Calculations on holes in CuK<sub>2</sub>S<sub>4</sub>V (space group Fddd) with r2SCAN+SOC (remark: The undoped crystal's own electrons and holes change the coefficient by 10 μV/K or more up to 10¹⁸ per cm³ at 900 K, and the second set's often at heavier doping and lower temperature too. Those values hang on the gap, and on giving electrons and holes the same relaxation time. r2SCAN usually makes a gap too narrow. HSE06 gives these bands a gap of 2.29 eV) yield a Seebeck coefficient at 900 K (doping 1e+18 per cm³) of 777 μV/K, a Seebeck coefficient at 900 K (doping 1e+19 per cm³) of 596 μV/K, a Seebeck coefficient at 900 K (doping 1e+20 per cm³) of 398 μV/K and a Seebeck coefficient at 900 K (doping 1e+21 per cm³) of 203 μV/K.
With r2SCAN+rVV10 and r2SCAN, we obtain for In<sub>2</sub>S<sub>3</sub>TeZn (space group P1) a strongest Raman line of 163 cm-1, a strongest Raman line percent of area of 22, a strongest Raman line efficiency of 1900 ×10⁻⁹ per cm per sr, a total Raman efficiency of 8600 ×10⁻⁹ per cm per sr and a mean electronic permittivity of 6.42.
Calculations on holes in scandium trichloride (space group R-3) with HSE06+SOC yield a Seebeck coefficient at 900 K (doping 1e+18 per cm³) of 777 μV/K, a Seebeck coefficient at 900 K (doping 1e+19 per cm³) of 579 μV/K, a Seebeck coefficient at 900 K (doping 1e+20 per cm³) of 382 μV/K and a Seebeck coefficient at 900 K (doping 1e+21 per cm³) of 198 μV/K.
With r2SCAN+rVV10, we obtain for BiMg<sub>3</sub>Sb (space group P3m1) a highest phonon frequency of 294 cm-1, a highest longitudinal phonon frequency at gamma of 250 cm-1, a mean phonon frequency of 146 cm-1, a Debye temperature of the mean phonon frequency of 280 K, a widest phonon gap of 0 cm-1 and a zero point energy of 27.1 meV/atom.